Calculated properties

Task: estimate the r²SCAN result for tetragonal SrZrNSF (P4/nmm).
Answer: formation energy -2.72 eV per atom

Task: estimate the r2SCAN+rVV10 result for monoclinic TiGeNbTe<sub>4</sub> (P2<sub>1</sub>/c).
Answer: formation energy -0.59 eV per atom

Q: What does r²SCAN give for orthorhombic BaCo<sub>4</sub>N<sub>2</sub> (Cmmm)?
A: The formation energy is -0.09 eV per atom.

Task: estimate the r²SCAN result for Sr3PdSb3 (C2/m) (no spin).
Answer: formation energy -1.03 eV per atom

Task: estimate the r2SCAN+rVV10 result for Cu2SnTaTe5 (C2).
Answer: formation energy -0.21 eV per atom

Q: What does r²SCAN give for rhombohedral Ga<sub>7</sub>Al<sub>4</sub>As<sub>11</sub> (R3m)?
A: The formation energy is -0.52 eV per atom.

Q: What does r2SCAN+U+rVV10 give for monoclinic BiNi<sub>3</sub>O<sub>6</sub> (Pc)?
A: The formation energy is -1.06 eV per atom.

In experiments on MgSiO3 (enstatite, Pbca), the formation enthalpy is -1545.6 kJ/mol (298.15 K).
Task: estimate the r²SCAN result for HP-clinoenstatite magnesium metasilicate.
Answer: formation energy -3.06 eV per atom

Q: What does r²SCAN give for monoclinic W<sub>4</sub>Zn<sub>3</sub> (Cm)?
A: The formation energy is 0.02 eV per atom.

Q: What does r2SCAN+rVV10 give for Pb3TiO6 (Cmc21)?
A: The formation energy is -1.76 eV per atom.

Q: What does r2SCAN+rVV10 give for Cu3AuTe2 (I4132)?
A: The formation energy is 0.09 eV per atom.

Task: estimate the r2SCAN+rVV10 result for triclinic MgSn<sub>18</sub>S<sub>41</sub> (P1).
Answer: formation energy -0.47 eV per atom

Q: What does r²SCAN give for orthorhombic MnAl<sub>3</sub>Ge (Cmcm)?
A: The formation energy is -0.06 eV per atom.

Q: What does r2SCAN+rVV10 give for cubic CdCr<sub>2</sub>Te<sub>4</sub> (Fd-3m)?
A: The formation energy is -0.47 eV per atom.

Task: estimate the r²SCAN result for monoclinic SrCa<sub>2</sub>BiN<sub>3</sub> (P2<sub>1</sub>/m).
Answer: formation energy -0.83 eV per atom

Q: What does r2SCAN+rVV10 give for triclinic Mn<sub>2</sub>VS<sub>4</sub> (P-1)?
A: The formation energy is -1.07 eV per atom.

Q: What does r²SCAN give for triclinic CeV<sub>3</sub>O<sub>9</sub> (P-1)?
A: The formation energy is -2.78 eV per atom.

Task: estimate the r²SCAN result for orthorhombic TiNiGe (Pnma) (no spin).
Answer: formation energy -0.70 eV per atom

Task: estimate the r2SCAN+rVV10 result for CuAu-ordered InAlAs2 (P-4m2).
Answer: formation energy -0.47 eV per atom

Task: estimate the r2SCAN+U result for orthorhombic NiCoIr<sub>2</sub>O<sub>6</sub> (Pmn2<sub>1</sub>).
Answer: formation energy -1.07 eV per atom

Q: What does r2SCAN+rVV10 give for ScTi4P5 (C2/c)?
A: The formation energy is -1.37 eV per atom.

Task: estimate the r²SCAN result for hexagonal Ti<sub>8</sub>C<sub>3</sub>N (P6<sub>3</sub>mc).
Answer: formation energy -0.89 eV per atom

Task: estimate the r2SCAN+rVV10 result for Mn2HfSe4 (Pbam).
Answer: formation energy -1.16 eV per atom

Task: estimate the r2SCAN+U result for monoclinic SrFe<sub>2</sub>SiO<sub>5</sub> (C2/c).
Answer: formation energy -2.40 eV per atom